| Crystal | Case | Functional | Remark | raw formation energy of an added O atom with respect to O2 at 0 K [eV] | Number of electrons donated by the defect to the bottom electrode's own atoms (Bader analysis) | Number of electrons donated by the defect to the top electrode's own atoms (Bader analysis) | Bader charge of the added O [e] | Depth of the added O past the electrode's first metal plane [Å] |
|---|---|---|---|---|---|---|---|---|
| short-circuited W(110)/Hf0.5Zr0.5O2(001)/W(110) capacitor with a polar Pca2_1 film | 8 cation planes thick, ordered alloy, bcc W strained to fit the film, abrupt single-domain model, polarization counted from cubic fluorite, polarized from bottom to top, with one added O atom in the top electrode, one per 79 Å², neutral cell | r2SCAN+rVV10 | not checked against measurements | -1.46 | -0.05 | -1.13 | -1.18 | 1.18 |